{"compound": "TiGe3O8", "space_group": "Imm2", "method": "MACE-MPA-0 (machine-learned potential)", "remark": "doubtful: the cell and its end members may not have kept one structure", "energy of mixing from TiO2 and GeO2 in the I4/mmm structure [meV/atom]": 94.85}
{"compound": "Sb₂Te₃", "space_group": "R3̄m", "method": "PBE+D4+SOC", "remark": "doubtful: it includes the strain energy of another functional's geometry", "formation energy [eV per atom]": -0.12, "measured": "formation enthalpy = -56.49 kJ/mol (273 K, metal solution calorimetry)"}
{"compound": "Ca₄Mg₃PbGe₄", "space_group": "P4̄3m", "method": "SevenNet-l3i5 (machine-learned potential)", "shear modulus (Hill average) [GPa]": 19.32, "Young's modulus (Hill average) [GPa]": 50.58, "highest zone-centre vibration of the computed cell [cm⁻¹]": 225.9, "energy of mixing from CaMgGe and CaPbGe in the F-43m structure [meV/atom]": -1.301}
{"compound": "Th₂Al", "system": "(101) slab, thickness ≈ 11 Å", "method": "optB86b-vdW", "work function [eV]": 3.44}
{"compound": "hexagonal La₂O₃", "space_group": "P3̄m1", "system": "neutral La self-interstitial, simulation box of 30 atoms", "method": "PBEsol", "remark": "doubtful: the moment doesn't fit the electron count, so bands are partly filled on this k-mesh", "net spin moment of the cell [μB]": 0.585, "largest spin moment on one atom [μB]": 0.051}
{"compound": "PdTa₂S₄Se₂", "space_group": "C2/m", "method": "PBE+D3(BJ)", "density of states within about 0.2 eV of the Fermi level [states/eV per atom]": 0.181}
{"compound": "ordered Al₁.₅Ga₀.₅O₃", "space_group": "R3̄", "method": "AM05", "remark": "doubtful: it includes the strain energy of another functional's geometry", "formation energy [eV per atom]": -2.69}
{"compound": "W3Mo2", "space_group": "Fmmm", "system": "(010) surface, 4.5 Å film", "method": "PBE", "density of states within about 0.2 eV of the Fermi level [states/eV per atom]": 1.062}
{"compound": "Au", "system": "(110) slab, thickness ≈ 13 Å", "method": "r2SCAN", "work function [eV]": 4.99}
{"compound": "AgCu₂Sn (112̄0)", "space_group": "P6̄m2", "system": "8.1 Å thick film", "method": "PBEsol", "remark": "doubtful: the cells may differ in a second way, such as a distortion that only some of them made, so their differences needn't come from the stated change", "density of states within about 0.2 eV of the Fermi level [states/eV per atom]": 0.316}
{"compound": "CdZnO2", "space_group": "P-4m2", "system": "Mg substituting for Zn, 1 in 8", "method": "B3LYP", "theoretical widest gap near the Fermi level [eV]": 1.950, "theoretical gap between filled and empty levels [eV]": 1.950}
{"compound": "WN₂ (112̄0)", "space_group": "P6̄m2", "system": "4.3 Å thick film", "method": "PBE", "work function [eV]": 3.30}
{"compound": "B11 ZrAg (1 1 0)", "system": "4.9 Å thick film", "method": "rev-vdW-DF2", "remark": "doubtful: it includes the strain energy of another functional's geometry", "surface energy [J/m²]": 1.61}
{"compound": "VWN2", "space_group": "Imm2", "system": "Ni substituting for V, 1 in 8", "method": "PBEsol", "substitution energy [eV]": 2.61}
{"compound": "Ti2SnSi3O12", "space_group": "P1", "method": "PBEsol", "electron effective mass [electron masses]": 1.29}
{"compound": "In₄Al₂N₅P", "space_group": "Cm", "system": "Ge at the Al position (site 2 of 2), 1 in every 4 substituted", "method": "LDA", "remark": "doubtful: it includes the strain energy of another functional's geometry", "substitution energy [eV]": 2.79}
{"compound": "PdSeS", "space_group": "Pca2₁", "method": "PET-MAD-S 1.6 (machine-learned potential)", "remark": "doubtful: it relaxed to a cell whose proportions differ from the given one's by over 8%", "shear modulus (Hill average) [GPa]": 19.21, "Young's modulus (Hill average) [GPa]": 47.66}
{"compound": "ZnN₂O₆", "space_group": "Pa3̄", "method": "PBEsol", "lattice constant a [Å]": 7.494}
{"compound": "IrCoGeSi (1 0 0)", "space_group": "P2₁", "system": "9.2 Å thick film", "method": "PBEsol", "surface energy [J/m²]": 1.88}
{"compound": "zinc blende GaN (1 1 0)", "space_group": "F4̄3m", "system": "11.1 Å thick film", "method": "PBE0@PBE", "theoretical band gap [eV]": 3.46, "measured": "bulk GaN (cubic, F-43m): band gap = 3.23 eV (300 K)"}
{"compound": "InGaAl₄N₆", "space_group": "Cm", "system": "neutral Al vacancy defect (site 2 of 4), 36-atom supercell, elemental reference states", "method": "PET-OMat-S+D3(BJ) (machine-learned potential)", "formation energy [eV]": 9.49}
{"compound": "monoclinic HfO2", "space_group": "P21/c", "system": "(010) surface, 5.2 Å film", "method": "PBE", "mean distance to the nearest neighbour [Å]": 1.977, "distance between the film's outermost nuclei [Å]": 4.138, "shortest distance between two atoms [Å]": 1.930}
{"compound": "HfSe₃", "system": "nanosheet", "method": "PBE", "electron affinity [eV]": 5.01}
{"compound": "W2MoSi6", "space_group": "C222", "system": "Ta substituting for Mo, 1 in 4", "method": "r2SCAN", "substitution energy [eV]": 0.06}